First-principles data

hexagonal CaIrIn [P-62m] by r²SCAN -> mean Bader basin volume (Ca) 13.3 Å³, mean Bader basin volume (Ir) 30.2 Å³, mean Bader basin volume (In) 21.1 Å³